Calculations on Sc2CaO4 in Fd-3m, No. 227 with GGA-PBEsol yield an electron band mass of 0.84 m₀.
With PBEsol+D3, we obtain for GaAl2P2Sb in I-4m2 an electron band mass of 0.35 m₀.
With HSE06 hybrid DFT, we obtain for Cs2K3NaH4Cl2 in C2 an electron band mass of 0.59 m₀.
With GGA-PBEsol, we obtain for Sc2S2Se in Immm, No. 71 an electron band mass of 0.42 m₀.
Calculations on KCs3H4 in Cmmm, No. 65 with GGA-PBEsol yield an electron band mass of 0.47 m₀.
Calculations on RhAuS2 in R-3m, No. 166 with TASK yield an electron band mass of 0.35 m₀.
Calculations on TlHCl in I4/mmm with WC yield an electron band mass of 0.55 m₀.
With HSE06 hybrid DFT, we obtain for KBiF4 in I41/amd an electron band mass of 1.09 m₀.
Calculations on AgLi2PS4 in I-42m with r2SCAN meta-GGA yield an electron band mass of 0.68 m₀.
With vdW-DF2, we obtain for MgGa2Se3Te in P1 an electron band mass of 0.15 m₀.
Calculations on Sn3Si5 in I-42m with vdW-DF3-opt2 (remark: doubtful) yield an electron band mass of 0.26 m₀.
Calculations on AlAgSeS in I212121, No. 24 with GGA-PBEsol yield an electron band mass of 0.17 m₀.
Calculations on CsHSe in P21/m with GGA-PBEsol yield an electron band mass of 0.34 m₀.
Calculations on AlKGeO4 in I-4, No. 82 with DFT-LDA yield an electron band mass of 0.48 m₀.
Calculations on Ba2SH2 in P-3m1 with DFT-LDA yield an electron band mass of 0.65 m₀.
With mBJ, we obtain for Al3AsSb2 in Imm2, No. 44 an electron band mass of 0.31 m₀.
Calculations on AlIn2ScN4 in R-3m, No. 166 with GGA-PBEsol yield an electron band mass of 0.49 m₀.
With GGA-PBEsol, we obtain for SnCs2Sb2 in Ibam, No. 72 an electron band mass of 0.91 m₀.
Calculations on ZnCd2MgTe4 in Pmm2, No. 25 with r2SCAN+D3(BJ) yield an electron band mass of 0.13 m₀.
Calculations on Ca5S4Se in I4/mmm, No. 139 with GGA-PBEsol (remark: doubtful) yield an electron band mass of 0.39 m₀.
With DFT-LDA, we obtain for GaAuScLi in F-43m, No. 216 an electron band mass of 0.97 m₀.
With DFT-LDA, we obtain for Ir4P4Te3S in R3 an electron band mass of 0.58 m₀.
With GGA-PBEsol, we obtain for SnHfF6 in Fm-3m an electron band mass of 0.77 m₀.
With GGA-PBEsol, we obtain for SnB2TiO6 in R-3, No. 148 (remark: doubtful) an electron band mass of 1.78 m₀.
Calculations on PN2F5 in Immm, No. 71 with HSE06+D3(BJ) yield an electron band mass of 1.26 m₀.
Calculations on InAl3Se4 in P63mc with HSE06+D3(BJ) yield an electron band mass of 0.45 m₀.
With DFT-LDA, we obtain for BiGaZn2O6 in R3, No. 146 an electron band mass of 0.16 m₀.
With GGA-PBEsol, we obtain for K2AsOF5 in I4mm, No. 107 an electron band mass of 0.83 m₀.
Calculations on YScV2O8 in I-4m2 with GGA-PBEsol yield an electron band mass of 1.08 m₀.
Calculations on Sn3GeS8 in P1, No. 1 with r2SCAN meta-GGA yield an electron band mass of 0.39 m₀.
With DFT-LDA, we obtain for Cd3Mg3S4Te2 in P3m1, No. 156 an electron band mass of 0.13 m₀.
Calculations on BiCdSr2Sb in Cmc21, No. 36 with TASK yield an electron band mass of 0.14 m₀.